Computed values

| Compound | Space group | Functional | Conduction-electron plasma energy [eV] |
|---|---|---|---|
| Hf5NbC6 | C2/m | r²SCAN, from the optical spectrum | 4.60 |